DFT results

When the reaction O-[C5H13O2Si]* + HfI4 → O-HfI3* + [C5H13O2Si]I at a full inhibitor layer of trimethoxy(propyl)silane (bound by Si(nPr)(OMe)3 + H* → SiC5H13O2* + CH4O; 2.8 per nm²) on amorphous SiO2 with 4.1 OH per 100 Å² of surface (1.45 nm² cell, gas at 10 Pa) is calculated with transition-state theory on HSE06-D3(BJ)//r2SCAN+rVV10 (remark: not checked against measurements; a higher saddle may lie on the way; an unconfirmed saddle; one patch of a glass that a learned potential made; the slab has a lower form; with estimated vibrations), the log k (base 10, k in s⁻¹) for the surface reaction from the adsorbed state at 250 °C is -13.5. When the reaction Ru(chd)(CO)3 → C9H7O3Ru* + H* (by C-H scission; Ru(chd)(CO)3 = tricarbonyl(1,3-cyclohexadiene)ruthenium) at a full inhibitor layer of (dimethylamino)trimethylsilane (bound by SiMe3(NMe2) → SiC5H14N* + ½ H2; 1.9 per nm²) on clean Ru(0001) surface (1.57 nm² cell, gas at 10 Pa) is calculated with transition-state theory on optB88-vdW//r2SCAN+rVV10 (remark: not checked against measurements; from a constrained structure, not a true saddle; the inhibitors move aside, over an unknown barrier; the top may be a constrained point on the way into the layer; with estimated vibrations), the log k (base 10, k in s⁻¹) for the surface reaction from the adsorbed state at 250 °C is 1.7.